{"formula": "cubic Laves phase Pt₂Na", "xc": "DFT (PBE)", "remark": "doubtful", "density of states within about 0.4 eV of the Fermi level [states/eV per atom]": 0.419}
{"formula": "ZrBr₃ (zirconium(III) bromide)", "sg": "#193", "case": "Nb on the Zr site, 1/6 substitution", "xc": "PBE+D3(BJ)", "remark": "doubtful: the average over energy may be far from the value at the Fermi level itself, and can even change the other way", "density of states within about 0.4 eV of the Fermi level [states/eV per atom]": 0.402}
{"formula": "CaIrSi3", "sg": "I4mm", "xc": "optB88-vdW", "density of states within about 0.4 eV of the Fermi level [states/eV per atom]": 0.367}
{"formula": "Mo₃TaS₄Se₄", "sg": "#156", "case": "neutral Se vacancy (site 2 of 4), simulation box of 36 atoms", "xc": "GFN1-xTB (tight binding)", "remark": "doubtful: it relaxed to a cell whose proportions differ from the given one's by over 8%", "density of states within about 0.4 eV of the Fermi level [states/eV per atom]": 0.293}
{"formula": "ScGeSbTe₄", "sg": "#160", "case": "neutral Sc antisite on the Sb site, simulation box of 28 atoms", "xc": "r²SCAN+rVV10", "remark": "doubtful", "density of states within about 0.4 eV of the Fermi level [states/eV per atom]": 0.153}
{"formula": "CsCl-type LiHg", "sg": "Pm-3m", "case": "neutral Hg vacancy, 32-atom cell", "xc": "DFT (r2SCAN)", "density of states within about 0.4 eV of the Fermi level [states/eV per atom]": 0.301}
{"formula": "Cu3Au-type Rh₃Hf", "case": "neutral H interstitial defect, simulation box of 32 atoms", "xc": "vdW-DF-cx", "density of states within about 0.4 eV of the Fermi level [states/eV per atom]": 0.853}
{"formula": "Ta₃Si₅Ge", "sg": "#5", "xc": "DFT (PBE)", "density of states within about 0.4 eV of the Fermi level [states/eV per atom]": 0.297}
{"formula": "Pt₆GeGaSi", "sg": "#174", "xc": "SCAN", "density of states within about 0.4 eV of the Fermi level [states/eV per atom]": 0.364}
{"formula": "B2 AlCo", "sg": "Pm-3m", "xc": "optB88-vdW", "density of states within about 0.4 eV of the Fermi level [states/eV per atom]": 0.515, "shear modulus (Hill average) [GPa]": 106.7, "Young's modulus (Hill average) [GPa]": 267.8, "Poisson's ratio (Hill average)": 0.254, "longitudinal speed of sound in a polycrystal [km/s]": 7.227, "transverse speed of sound in a polycrystal [km/s]": 4.149, "experiment": "Young's modulus 300 GPa (B2, 250 K)"}
{"formula": "ZrCo2", "sg": "Fd-3m", "case": "Nb substituting for Zr, 1 in 8", "xc": "DFT (PBE)", "density of states within about 0.4 eV of the Fermi level [states/eV per atom]": 1.220}
{"formula": "HgCu₃C", "sg": "#166", "case": "Pb on the Hg site, 1/7 substitution", "xc": "DFT (PBE)", "density of states within about 0.4 eV of the Fermi level [states/eV per atom]": 0.286}
{"formula": "TaZrC₂", "sg": "#123", "case": "neutral Ta antisite on the Zr site, simulation box of 32 atoms", "xc": "LAK", "density of states within about 0.4 eV of the Fermi level [states/eV per atom]": 0.243}
{"formula": "Fe2PtNi9", "sg": "P4/mmm", "case": "Cu substituting for Ni (site 1 of 4), 5.56% Cu", "xc": "DFT (PBEsol)", "density of states within about 0.4 eV of the Fermi level [states/eV per atom]": 1.066, "spin polarisation near the Fermi level [%]": -47.93, "net spin moment of the cell [μB]": 21.4, "largest spin moment on one atom [μB]": 2.818}
{"formula": "Sn₂CoMnO₆", "sg": "#146", "xc": "DFT (PBE)", "remark": "not the ground state; doubtful", "density of states within about 0.4 eV of the Fermi level [states/eV per atom]": 0.337, "spin polarisation near the Fermi level [%]": -12.24}
{"formula": "TaTiSi₂", "sg": "#166", "case": "Zr on the Ta site, dopant: Zr, 25%", "xc": "DFT (PBEsol)", "density of states within about 0.4 eV of the Fermi level [states/eV per atom]": 0.517}